{"compound": "EtSH adsorbed on Si(111), with one F on each top Si atom", "system": "non-dissociative adsorption, θ = 0.87 nm⁻²", "method": "r2SCAN+rVV10", "remark": "an idealized termination", "shortest nonbonded distance from adsorbate S to surface F [Å]": 2.85}